rev-vdW-DF2//r²SCAN+rVV10 run on HCl on α-cristobalite SiO2(101) with 2.4 trimethylsiloxy and 2.4 OH groups per nm², non-dissociative adsorption, θ = 0.61 nm⁻² (remark: not checked against measurements; distant slab atoms move, so it may depend on the cell's size; one of several forms of this termination) finished: adsorption energy (negative if bound) = -0.48 eV
rev-vdW-DF2//r²SCAN+rVV10 run on C2H6 adsorbate on a hydroxylated α-Al2O3(0001) surface with a bridging OH coverage of 15.3 per nm², non-dissociative adsorption, θ = 0.73 nm⁻² (remark: not checked against measurements) finished: adsorption energy (negative if bound) = -0.24 eV
r²SCAN+rVV10//rev-vdW-DF2 run on C2H6 adsorbed on the Si-terminated (10-11) surface of hexagonal MoSi2 (remark: the same calculation in rev-vdW-DF2 missed its lab check) finished: adsorption energy (negative if bound) = -0.25 eV, formation energy (against CH4(g) and H2(g)) = 0.55 eV
rev-vdW-DF2//r²SCAN+rVV10 run on NF3 on an isolated monolayer of MoS2, non-dissociative adsorption, θ = 0.72 nm⁻² (remark: not checked against measurements) finished: adsorption energy (negative if bound) = -0.15 eV
r²SCAN+rVV10 run on CO2 adsorbed on Ir(111)-(2×2)-O with 0.25 ML O in fcc hollows, non-dissociative adsorption, θ = 0.98 nm⁻² (remark: not checked against measurements) finished: adsorption energy (negative if bound) = -0.35 eV
RPA+rSE@PBEsol//r²SCAN+rVV10 run on MeOH adsorbed on Si(111), with one H on each top Si atom, non-dissociative adsorption, θ = 0.87 nm⁻² (remark: not checked against measurements) finished: adsorption energy (negative if bound) = -0.20 eV
optB88-vdW//rev-vdW-DF2 run on Mo(acac)3 adsorbed on Mo(110), acac: acetylacetonate (remark: the same calculation in rev-vdW-DF2 missed its lab check) finished: adsorption energy (negative if bound) = -6.50 eV, formation energy (against Mo(s), CH4(g), H2O(g) and H2(g)) = 8.34 eV
optB88-vdW//rev-vdW-DF2 run on Pt(111) with adsorbed PtO2 (remark: the same calculation in rev-vdW-DF2 missed its lab check) finished: adsorption energy (negative if bound) = -2.96 eV, formation energy (against Pt(s), H2O(g) and H2(g)) = 2.98 eV
rev-vdW-DF2//r²SCAN+rVV10 run on dicobalt hexacarbonyl tert-butylacetylene adsorbed on a free sheet of graphene, coverage 0.77 per nm², intact (remark: not checked against measurements) finished: adsorption energy (negative if bound) = -0.72 eV
rev-vdW-DF2//r²SCAN+rVV10 run on MoCl5 adsorbed on bare MgO(100), coverage 0.71 per nm², intact (remark: not checked against measurements; a bond of the surface opens) finished: adsorption energy (negative if bound) = -2.44 eV
r²SCAN+rVV10//rev-vdW-DF2 run on SiF3CH3 adsorbed on Si-terminated C54-TiSi2(111) (remark: the same calculation in rev-vdW-DF2 missed its lab check) finished: adsorption energy (negative if bound) = -0.30 eV, formation energy (against CH4(g), SiH4(g), HF(g) and H2(g)) = -4.42 eV
rev-vdW-DF2//r²SCAN+rVV10 run on atomic F adsorbed on 4H-SiC(0001), with one OH on each top Si atom, adsorbate surface density 1.02 × 10¹⁸ m⁻² (remark: not checked against measurements; a self-trapped state could be lower; the gap nearly closes, so it's sensitive to the cell and method; an idealized termination) finished: adsorption energy (negative if bound) = -2.22 eV, adsorption energy (against half a free F2 molecule) = -1.05 eV
rev-vdW-DF2 run on C2H4 adsorbed on bare Rh(111), coverage 1.01 per nm², intact (remark: the same calculation in r2SCAN+rVV10 missed its lab check) finished: adsorption energy (negative if bound) = -1.27 eV
RPBE-D3//r²SCAN+rVV10 run on N2O/bixbyite-In2O3(111) (clean surface), non-dissociative adsorption, θ = 0.56 nm⁻² finished: adsorption energy (negative if bound) = -0.34 eV
ωB97M-V//r²SCAN+rVV10 run on SiH2(NHtBu)2 adsorbed on hydroxylated monoclinic HfO2(-111), with 2.3 terminal OH, 2.3 bridging OH and 2.3 H2O per nm², non-dissociative adsorption, θ = 0.76 nm⁻² (remark: not checked against measurements) finished: adsorption energy (negative if bound) = -1.23 eV
rev-vdW-DF2//r²SCAN+rVV10 run on Ti(OiPr)4 adsorbed on bare Ge(100), with buckled dimers (p(2×2)), non-dissociative adsorption, θ = 0.39 nm⁻² (remark: the same calculation in r2SCAN+rVV10 missed its lab check) finished: adsorption energy (negative if bound) = -1.50 eV